First-principles data

With B2GP-PLYP-D3(BJ)//ωB97X-D3(BJ), we obtain for the removal of one oxygen atom from an isolated AlO(OH) molecule to leave Al(OH) (remark: not checked against measurements) a bond strength (BDE, 0 K) of 4.39 eV.
Calculations on the gas-phase dissociation GaMeCl → GaCl + CH3 with PBE0-D3(BJ)//ωB97X-D3(BJ) (remark: not checked against measurements) yield a bond strength (BDE, 0 K) of 0.90 eV.
With CCSD(T)//ωB97X-D3(BJ), we obtain for the gas-phase dissociation EtC≡CEt → CH3CH2CCCH2 + CH3 (parent molecule: 3-hexyne) (remark: not checked against measurements) a bond strength (BDE, 0 K) of 3.30 eV.
Calculations on the dissociation of gaseous MoF into Mo and F atoms with CCSD(T)//ωB97X-D3(BJ) (remark: not checked against measurements) yield a bond strength (BDE, 0 K) of 4.77 eV.
Calculations on the gas-phase dissociation PMe2(NHMe) → PMe(NHMe) + CH3 with B2GP-PLYP-D3(BJ)//ωB97X-D3(BJ) (remark: not checked against measurements) yield a bond strength (BDE, 0 K) of 2.83 eV.
Calculations on the gas-phase dissociation VEtCl3 → VCl3 + C2H5 with PBE0-D3(BJ)//ωB97X-D3(BJ) (remark: not checked against measurements) yield a bond strength (BDE, 0 K) of 1.63 eV.
With r2SCAN-D4//ωB97X-D3(BJ), we obtain for the dissociation of gaseous HCl into Cl and H atoms (remark: not checked against measurements) a bond strength (BDE, 0 K) of 4.35 eV.
With PBE0-D3(BJ)//ωB97X-D3(BJ), we obtain for the gas-phase dissociation Ru(NMe2) → Ru + NMe2 (remark: not checked against measurements; an atom's spin-orbit lowering may be too small) a bond strength (BDE, 0 K) of 2.19 eV.
With ωB97M-V//ωB97X-D3(BJ), we obtain for the gas-phase dissociation GaMe(OH) → Ga(OH) + CH3 (remark: not checked against measurements) a bond strength (BDE, 0 K) of 0.85 eV.
Calculations on the gas-phase dissociation YCl3(SMe2) → YCl3 + Me2S with r2SCAN-D4//ωB97X-D3(BJ) (remark: not checked against measurements) yield a bond strength (BDE, 0 K) of 1.28 eV.
With CCSD(T)//ωB97X-D3(BJ), we obtain for the gas-phase dissociation Si2H5(NiPr2) → SiH3SiH2NCH(CH3)2 + iPr (parent molecule: (diisopropylamino)disilane) (remark: not checked against measurements) a bond strength (BDE, 0 K) of 3.49 eV.
With PBE0-D3(BJ)//ωB97X-D3(BJ), we obtain for the removal of one hydrogen atom from an isolated InHI molecule to leave InI (remark: not checked against measurements) a bond strength (BDE, 0 K) of 0.86 eV.
With PBE0-D3(BJ)//ωB97X-D3(BJ), we obtain for the unimolecular gas-phase decomposition of Si(GeH$_3$)Cl$_3$ to SiCl$_3$ + GeH$_3$ (remark: not checked against measurements) a bond strength (BDE, 0 K) of 3.08 eV.
Calculations on the removal of one fluorine atom from an isolated CF$_3$SO$_3$H molecule to leave CF$_2$SO$_2$OH (parent molecule: trifluoromethanesulfonic acid) with CCSD(T)//ωB97X-D3(BJ) (remark: not checked against measurements) yield a bond strength (BDE, 0 K) of 5.24 eV.
Calculations on the removal of one chlorine atom from an isolated SiCl$_2$(NCO) molecule to leave SiCl(NCO) with r2SCAN-D4//ωB97X-D3(BJ) (remark: not checked against measurements) yield a bond strength (BDE, 0 K) of 3.18 eV.
Calculations on the gas-phase dissociation FeCpH(CO)2 → FeCp(CO)2 + H with ωB97M-V//ωB97X-D3(BJ) (remark: not checked against measurements) yield a bond strength (BDE, 0 K) of 2.61 eV.
Calculations on the gas-phase dissociation SiH2(NiPr2) → SiH2 + NiPr2 with B2GP-PLYP-D3(BJ)//ωB97X-D3(BJ) (remark: not checked against measurements) yield a bond strength (BDE, 0 K) of 3.00 eV.
With r2SCAN-D4//ωB97X-D3(BJ), we obtain for the gas-phase dissociation GeMe2(OMe)2 → GeMe2(OMe) + OCH3 (remark: not checked against measurements) a bond strength (BDE, 0 K) of 3.76 eV.
With CCSD(T)//ωB97X-D3(BJ), we obtain for the gas-phase dissociation P(tBu)Cl2 → PCl2 + tBu (remark: not checked against measurements) a bond strength (BDE, 0 K) of 2.85 eV.
With B2GP-PLYP-D3(BJ)//ωB97X-D3(BJ), we obtain for the gas-phase dissociation PhCF3 → Ph + CF3 (parent molecule: trifluoromethylbenzene) (remark: not checked against measurements) a bond strength (BDE, 0 K) of 4.67 eV.
With PBE0-D3(BJ)//ωB97X-D3(BJ), we obtain for the dissociation of gaseous MnH into Mn and H atoms (remark: not checked against measurements; a ground state's spin is unsure) a bond strength (BDE, 0 K) of 1.75 eV.
Calculations on the gas-phase dissociation GaMe3(NH3) → GaMe3 + NH3 with CCSD(T)//ωB97X-D3(BJ) (remark: not checked against measurements) yield a bond strength (BDE, 0 K) of 0.69 eV.
With B2GP-PLYP-D3(BJ)//ωB97X-D3(BJ), we obtain for the gas-phase dissociation IrCp → Ir + Cp (remark: not checked against measurements; includes a large, rough spin-orbit shift) a bond strength (BDE, 0 K) of 3.08 eV.
Calculations on the gas-phase dissociation Ru(EtCp)(CO) → Ru(CO) + EtCp with ωB97M-V//ωB97X-D3(BJ) (remark: not checked against measurements) yield a bond strength (BDE, 0 K) of 3.59 eV.